First-principles data

The initial uptake of MoO2Cl2 after the inhibitor bis(dimethylamino)dimethylsilane (100 Pa; a full layer wherever it stays) on bare Mo(110) versus methylated amorphous SiO2 (a model of SiOCH), with 2.8 Si-CH3 and 1.4 OH per nm² (precursor at 10 Pa) was studied in transition-state theory on r2SCAN+rVV10 (no better than guessing on published processes) (remark: this method missed its lab check on sticking probabilities; first steps on ideal surfaces, not a film's selectivity; one patch of a glass that a learned potential made; the slab may have a lower form; this approach missed its lab check on selectivity; uptake on Mo(110) is rough), where its log10 of the uptake rate on Mo(110) over that on SiOCH (250 °C) equals 10.1, its log10 of the uptake rate on Mo(110) over that on SiOCH (400 °C) equals 8.8 and its log10 of the uptake rate on Mo(110) over that on SiOCH (550 °C) equals 7.9.